Crystal; Symmetry; System; Functional; Ir quadrupole splitting [mm/s]; Vzz(Ir) [×10²¹ V/m²]; EFG asymmetry parameter η at the Ir site
IrRh4Fe; Pmmm, No. 47; 193Ir Mössbauer spectroscopy; r2SCAN; -0.16; -0.97; 0.74
Cu2IrBa; R-3m, No. 166; 193Ir Mössbauer spectroscopy; r2SCAN; 2.86; 18.5; 0.00